* amorphous phase of InGaZnO4 (270 K/ps quench), O atom (bonded to 2 Ga and 1 Zn; 3.44 Å from the defect) at an O vacancy (charge +2; the missing O was bonded to 2 In, 1 Ga and 1 Zn; nearest metals In at 2.3 Å, Zn at 2.5 Å, In at 3.0 Å, Ga at 3.3 Å and Ga at 3.4 Å): DFT-r2SCAN (remark: not checked against measurements; a learned potential made the glass; includes a lasting rearrangement of the glass; without the cell's charged background, about 0.2 eV higher per unit of positive charge; with the core hole its sign may differ) ΔE_B(O 1s, initial state) with respect to the pristine-film O average 0.41 eV, initial-state O 1s core-level binding energy shift relative to the same atom in the defect-free structure 0.16 eV
* gaseous MnCp⁺, sextet, cation of: (cyclopentadienyl)manganese: ωB97X-D3(BJ) zero-point energy 2.296 eV
* cubic BAs (F-43m), interstitial Ta: DFT-HSE06 (remark: a lower state may be missing; this method missed its lab check on levels) E_ZPL (hole capture, initial charge 0) 1.00 eV, d_FC (hole capture, initial charge state 0) 0.09 eV, E_em (radiative h⁺ capture, initial charge 0) 0.91 eV, emission FWHM at 300 K for hole capture in charge state 0 0.16 eV
* Ru(chd)(CO) adsorbed on Al-terminated RuAl(100), chd: 1,3-cyclohexadiene: r2SCAN+rVV10//rev-vdW-DF2 (remark: the same calculation in rev-vdW-DF2 missed its lab check) formation energy (reference phases: Ru(s), CH4(g), H2O(g), H2(g)) 7.15 eV